Calculated properties

A neutral O vacancy (next to 1 Te and 2 V) in NiTe2V2O10 in No. 2 (30-atom supercell, elemental reference states) was studied in DFT-HSE06 (remark: doubtful: it includes the strain energy of another functional's geometry), where its formation energy equals 3.13 eV. A substitutional S impurity at the O site (site 1 of 2) in kotoite-type Mn3B2O6 (1 out of 24) was studied in r2SCAN+rVV10 (remark: not the ground state), where its net spin moment of the cell equals 60 μB and its largest spin moment on one atom equals 4.413 μB. Within DFT-r2SCAN, Nb substituting for Si (site 2 of 5) in 15R-SiC in R3m (1 in 20) (remark: doubtful: two programs disagree under PBEsol) is found to have a substitution energy of 3.39 eV. Within r2SCAN+SOC, a substitutional Sc impurity at the vanadium site (12-fold site) in vanadium boride V3B2 in No. 127 (1 out of 18) is found to have a density of states within about 0.4 eV of the Fermi level of 0.448 states/eV per atom.